Computed values

(110)-oriented aluminum with 1.1 × 10¹⁴ chlorine atoms/cm² added to its bare surface, recoil ejection of AlCl from the surface, kick along the outward normal to the group fragment of 1 Al and 1 Cl as a whole, which has 7 Al-Al bonds to the surface and whose Al lies 2.15 Å below the highest atom, 0.90 nm² cell at 0 K; DFT-r2SCAN (remark: this method missed its lab check on differences between elements' cohesive energies); frozen-atom removal energy (to take neutral fragment of 1 Al and 1 Cl far away with every atom frozen): 2.42 eV
reconstructed, initially unterminated m-HfO$_{2}$(001) with S substituting for O (0.9 per nm²), recoil ejection of S from the surface, primary knock-on atom S in the topmost position, 3 S–Hf bonds to the slab, directed along the normal toward vacuum, 1.06 nm² cell, 0 K; r²SCAN+rVV10 on r²SCAN geometries (remark: not checked against measurements); ΔE for removal of neutral S to infinity (all atoms frozen): 7.92 eV
hydrogen-terminated silicon (110) surface (one H per topmost atom) after uptake of 2.4 HF per square nanometer, recoil ejection of H from the surface, H atom 0.70 Å below the topmost atom, with 1 H-Si bond to the surface, recoil along the outward surface normal, 1.25 nm² cell, 0 K; HSE06 on r²SCAN geometries (remark: the same calculation in r2SCAN missed its lab check on differences between elements' cohesive energies); ΔE for removal of neutral H to infinity (all atoms frozen): 3.63 eV
(100)-oriented molybdenum with 7.6 × 10¹⁴ fluorine atoms/cm² added to its bare surface, recoil ejection of MoF from the surface, kick along the outward normal to the group MoF as a whole with ligands that it shared with its neighbours, which has 8 Mo-Mo and 1 F-Mo bonds to the surface and whose Mo lies 1.60 Å below the highest atom, 0.79 nm² cell at 0 K; DFT-r2SCAN (remark: this method missed its lab check on differences between elements' cohesive energies); ΔE for removal of neutral MoF to infinity (all atoms frozen): 7.02 eV